First-principles data

Crystal & Symmetry & System & Functional & Result \\
\hline
ZnSr4(101) & I4/m & film 7.5 angstroms in thickness & PBEsol & WF 2.5 eV \\
aluminum monophosphide & P4_2/mnm & - & PBEsol & atomic volume 21 Å³/atom \\